With HSE06+SOC, we obtain for p-type carriers in rhombohedral NbCu3Se3S [R3m] a S (600 K, doping 1e+18 cm⁻³) of 609 uV/K, a S (600 K, doping 1e+19 cm⁻³) of 414 uV/K, a S (600 K, doping 1e+20 cm⁻³) of 242 uV/K and a S (600 K, doping 1e+21 cm⁻³) of 111 uV/K. With r2SCAN and HSE06, we obtain for PdPtF6 [R-3] an ion-clamped dielectric constant of 3.28, an ionic contribution to the dielectric constant of 1.71, a refraction index of 1.81, a birefringence Δn of 0.069, an electronic zero-frequency reflectivity R(0) of 0.083 and an electronic dipole polarizability of 10.8 Å³ per formula unit. With r2SCAN, we obtain for orthorhombic ordered Mg0.5Zn0.5S [Pna2_1] (at T = 600 K) a median mean free path (MFP) of heat-conducting phonons of 74 nm, a median group speed of heat-conducting phonon modes of 2.7 km s⁻¹ and a median relaxation time of heat-carrying phonons of 24 ps. Calculations on hexagonal LaBr3 with r2SCAN+rVV10 yield an energy above the convex hull of 0.0 meV/atom, an E_coh of 4.47 eV atom⁻¹ and a ρ of 5.08 g cm⁻³. When it is measured, the cohesive energy is 4.32 eV per atom (heats of formation) and the density is 5.1 g/cm³ (hexagonal, 298 K). With HSE06, we obtain for Mg2Pb [Fm-3m] an ion-clamped dielectric constant of 20.0, a refraction index of 4.47, a birefringence Δn of 0.000, an electronic zero-frequency reflectivity R(0) of 0.402 and an electronic dipole polarizability of 16.4 Å³ per formula unit. Calculations on orthorhombic VCuO4 [Imma] with r2SCAN+rVV10 and r2SCAN yield a frequency of the most intense IR-active phonon of 755 cm⁻¹, a maximum IR mode intensity of 1937 km/mol, a total intensity of the IR-active modes of 7063 km/mol and a frequency of the highest polar LO mode of 921 cm⁻¹. Calculations on orthorhombic NiSO4 [Cmcm] with r2SCAN+U yield an average frequency weighted by the Ni partial VDOS of 210 cm⁻¹, an average frequency weighted by the S partial VDOS of 695 cm⁻¹ and an average frequency weighted by the O partial VDOS of 538 cm⁻¹. Calculations on Zn2MnF6 [R3] with r2SCAN+U and HSE06 (remark: signs depend on the cell's orientation) yield a piezoelectric strain tensor component d11 of 1.7 pC/N, a piezoelectric strain tensor component d14 of 6.5 pC/N, a piezoelectric strain tensor component d15 of -1.4 pC/N, a piezoelectric strain tensor component d22 of -2.4 pC/N, a piezoelectric strain tensor component d31 of 0.1 pC/N and a piezoelectric strain tensor component d33 of 2.5 pC/N. With HSE06+SOC, we obtain for hexagonal W3Te2Se4 [P-6m2] an intrinsic a-axis conductivity per unit relaxation time (σa/τ) at T = 600 K of 0.0057 ×10¹⁸ per Ω m s and an intrinsic a-axis conductivity per unit relaxation time (σa/τ) at T = 900 K of 0.11 ×10¹⁸ per Ω m s. Calculations on Nb2GaC MAX phase [P63/mmc] (at 300 K) with r2SCAN (remark: metallic, and in good metals electrons carry most of the heat; the lattice part leaves out scattering by electrons, so may be too high) yield a Wiedemann–Franz electronic thermal conductivity at 300 K of 31 W/m-K, a lattice thermal conductivity along the a axis of 18 W/m-K, a LTC along the b-axis of 18 W/m-K and a κph ∥ c of 13 W/m-K. With r2SCAN, we obtain for monoclinic CdLiNa6 [C2/m] a calculated Eg of 0.00 eV. With HSE06, we obtain for Ba4Ga2O7 [P21/c] an ion-clamped dielectric constant of 3.50, a refraction index of 1.87, a birefringence Δn of 0.020, an electronic zero-frequency reflectivity R(0) of 0.092 and an electronic dipole polarizability of 24.7 Å³ per formula unit.